Simulation summary

| compound | system | theory | remark | C_Q(¹⁷O) [MHz] | electric field gradient asymmetry parameter |
|---|---|---|---|---|---|
| InGaZnO4 (amorphous, low density, 5.24 g/cm³) | O atom (bonded to 1 In and 2 Zn; to 2 In and 1 Zn without the defect; 2.63 Å from the defect) at an O vacancy holding one H (charge +1; as H on metal; the missing O was bonded to 1 In, 1 Ga and 1 Zn; nearest metals In at 2.1 Å, Zn at 2.4 Å, Ga at 3.3 Å, In at 3.5 Å and Zn at 3.7 Å) | DFT-r2SCAN | such values missed their lab check; a learned potential made the glass; includes a lasting rearrangement of the glass; the sign means little, as η is near 1 | 4.19 | 0.99 |